α-cristobalite SiO2(101) with 4.9 single silanols per nm², band of the O-H stretch of weakly hydrogen-bonded OH bonded to Si (the higher in wavenumber of 2 such; one mode per cell) at the reacting site before the step Hf-O-H* + TiCl4 → Hf-O-TiCl3* + HCl (earlier: HfCl4 binds at O-H and loses Cl as HCl, then H2O replaces the grafted group's Cl with OH, releasing HCl (three times)), 1.6 nm² cell | DFT (PBEsol) (remark: not checked against measurements; rough, from few k-points) | infrared intensity (per cell, summed over both in-plane directions): 340 km/mol